Task: estimate the BEEF-vdW result for Pt3 Ru2 [R-3m, rhombohedral] (+1.6% biaxial strain in the (0001) plane).
Answer: volume 15.4 Å³ per atom

Task: estimate the DFT-PBEsol result for NaLi2As [Fm-3m].
Answer: volume 16.2 Å³ per atom

Task: estimate the DFT-HSE06 result for In1 La2 Sr1 [P4/mmm, tetragonal].
Answer: volume 37.1 Å³ per atom

Task: estimate the DFT-r2SCAN result for Ge3 O8 Si1 [P-4, tetragonal] (+2.4% biaxial strain in the (001) plane).
Answer: volume 16.1 Å³ per atom